hafnium(IV) oxide [Pbcn, no. 60] was studied in HSEsol+SOC, where its computed energy gap equals 6.3 eV. As measured, HfO2 (phase not stated) has a band gap of 5.8 eV (approximate).

The (001) surface plane of BaAg$_{4}$As$_{2}$ [P4$_{2}$/mnm, no. 136] (film thickness 8.6 Å) was studied in vdW-DF2, where its computed energy gap equals 0.0 eV.

The (100) surface plane of Y$_{2}$Pt$_{2}$In [P4/mbm, no. 127] (film thickness 15.4 Å) was studied in HSE06 hybrid DFT, where its computed energy gap equals 0.0 eV.

Within HISS, a two-dimensional crystal of TaSn$_{3}$S$_{6}$Se$_{2}$ [Pm, no. 6] (2-layer slab) is found to have a computed energy gap of 0.0 eV.

Within HSE12, KFeAgF6 [C2] is found to have a computed energy gap of 3.7 eV.

The (100) surface plane of bismuth oxyselenide [C2/c, no. 15] (film thickness 16.5 Å) was studied in HISS+SOC, where its computed energy gap equals 2.2 eV.

The (11$\bar{2}$0) surface plane of Nb$_{2}$W$_{3}$Mo$_{4}$ [P$\bar{3}$m1, no. 164] (film thickness 8.9 Å) was studied in HSEsol, where its computed energy gap equals 0.0 eV.

The (10$\bar{1}$0) surface plane of GdPt$_{2}$In [P6$_{3}$/mmc, no. 194] (film thickness 7.9 Å) was studied in HISS, where its computed energy gap equals 0.0 eV.

The (001) surface of HfCoGe [Pnma] (3.6 Å film) was studied in HSE06 hybrid DFT, where its computed energy gap equals 0.0 eV.

VWPd$_{4}$ [P4/mmm, no. 123] was studied in r²SCAN+rVV10, where its computed energy gap equals 0.0 eV.

Within LAK, B$_{2}$CS [I$\bar{4}$2d, no. 122] is found to have a computed energy gap of 2.0 eV.

The (110) surface plane of Mg$_{5}$Pd$_{4}$Ni [P4/mmm, no. 123] (film thickness 8.5 Å) was studied in DFT-LDA, where its computed energy gap equals 0.0 eV.

The (100) surface of Au3InAl [P21/m] (10.8 Å film) was studied in DFT-LDA, where its computed energy gap equals 0.0 eV.

Within r2SCAN meta-GGA, the (110) surface plane of Cs$_{2}$SiH$_{6}$ [Fm$\bar{3}$m, no. 225] (film thickness 8.9 Å) is found to have a computed energy gap of 2.8 eV.

The (100) surface plane of Au$_{4}$Ag$_{3}$Sn$_{2}$ [C2/m, no. 12] (film thickness 4.4 Å) was studied in HSE06 hybrid DFT, where its computed energy gap equals 0.0 eV.

The (010) surface plane of Cs$_{2}$TeO$_{2}$F$_{4}$ [C2/m, no. 12] (film thickness 12.5 Å) was studied in r2SCAN meta-GGA, where its computed energy gap equals 3.8 eV.